DFT results

Eu1 O1, (110)-cut slab, approx. thickness 9 Å, Gd instead of the outermost Eu by HSE06 -> magnetic moment per atom 3.70 μB per atom
As1 Mn4 Sb3 (space group P-6m2) by GGA-PBEsol -> magnetic moment per atom 1.57 μB per atom
B2 HfCo (space group Pm-3m), (110) surface, 6.6 Å film by GGA-PBEsol (remark: doubtful) -> magnetic moment per atom 0.00 μB per atom
CrSn2, (0001) film, about 7 Å thick by GGA-PBEsol -> magnetic moment per atom 1.08 μB per atom
Co1 Cr1 Si2 (space group P21) by r²SCAN -> magnetic moment per atom 0.19 μB per atom
Rh2 Sn1 V1 (space group I4/mmm), (100) slab, 6.0 Å thick by r²SCAN -> magnetic moment per atom 0.45 μB per atom
RhCo (space group R-3m), (11-20) surface, 9.1 Å film by r²SCAN -> magnetic moment per atom 1.45 μB per atom
Al2 Co1 Ir1, (110)-cut slab, approx. thickness 8 Å, Ag instead of the outermost Al by PW91 -> magnetic moment per atom 0.22 μB per atom
L21 Co2FeAl, (110) slab, 6.0 Å thick by GGA-PBEsol -> magnetic moment per atom 1.21 μB per atom
Ni1 Pt1 (space group R-3m), (10-10) slab, 4.6 Å thick by GGA-PBEsol -> magnetic moment per atom 0.57 μB per atom
ZrTiCu2 (space group P4/mmm) by GGA-PBE -> magnetic moment per atom 0.23 μB per atom
Mn1 P1 S3 (space group C2/m), 2D sheet, number of layers: 2 by optB88-vdW (remark: not the ground state) -> magnetic moment per atom 1.00 μB per atom
Cu1 Ni1 (space group C2/m), (100) slab, 16.2 Å thick by revPBE -> magnetic moment per atom 0.12 μB per atom
Co1 Fe2 (space group Fmmm) by r²SCAN -> magnetic moment per atom 2.39 μB per atom
B2 FeRh (space group Pm-3m), (110) surface, 10.6 Å film by GGA-PBEsol -> magnetic moment per atom 2.12 μB per atom
GdScO3 (space group Pnma) by r²SCAN -> magnetic moment per atom 1.40 μB per atom